| Compound | Space group | Case | Method | Remark | Result |
|---|---|---|---|---|---|
| skutterudite Ru4PrP12 | - | neutral P antisite on the Ru site (PRu), simulation box of 34 atoms | HSE06 | doubtful: the run may have ended in a false, metastable or unconverged electronic or spin state | density of states within about 0.4 eV of the Fermi level 0.178 states/eV per atom; spin polarisation near the Fermi level 91.30 %; net spin moment of the cell 5.022 μB; largest spin moment on one atom 2.369 μB |
| NiPt4RuGe4 | #38 | - | r2SCAN+rVV10 | - | density of states within about 0.4 eV of the Fermi level 0.448 states/eV per atom |
| WC-type molybdenum monocarbide | - | B replacing C (BC), 1 out of 18 | PBEsol | - | density of states within about 0.4 eV of the Fermi level 0.269 states/eV per atom |
| GaRhZr4 | #97 | neutral Rh antisite on the Zr site (RhZr), simulation box of 24 atoms | BLYP | - | density of states within about 0.4 eV of the Fermi level 1.071 states/eV per atom |
| Ga4Zn3PtSr2 | #115 | neutral Pt antisite on the Zn site (PtZn) (5-fold site), simulation box of 30 atoms | HSE06 | - | density of states within about 0.4 eV of the Fermi level 0.361 states/eV per atom |
| Y3PdNiCuAl3 | P3 | neutral Y-on-Al antisite, 27-atom cell | r2SCAN | - | density of states within about 0.4 eV of the Fermi level 0.610 states/eV per atom |
| Al4In3AuBa2 | #115 | Si replacing In (SiIn) (4-fold site), x_Si = 6.67% | HISS | - | density of states within about 0.4 eV of the Fermi level 0.301 states/eV per atom |
| Y3Ca5S8 | #166 | neutral Y vacancy defect (VY), simulation box of 32 atoms | TM | - | density of states within about 0.4 eV of the Fermi level 0.204 states/eV per atom |
| Ni2VTiSi4 | #139 | - | LDA | - | density of states within about 0.4 eV of the Fermi level 0.651 states/eV per atom |
| Y3NiIn2Ga3 | P31m | Cd substituting for Ga, 1 in 9 | HSE06 | - | density of states within about 0.4 eV of the Fermi level 0.280 states/eV per atom |
| PuH3 | P63/mmc | C substituting for H (9-fold site), 16.7% C | LDA | not the ground state | density of states within about 0.4 eV of the Fermi level 1.203 states/eV per atom; spin polarisation near the Fermi level 89.17 %; net spin moment of the cell 8.84 μB; largest spin moment on one atom 3.572 μB |
| CeNi2Al3 | P6/mmm | - | r2SCAN | - | density of states within about 0.4 eV of the Fermi level 1.235 states/eV per atom |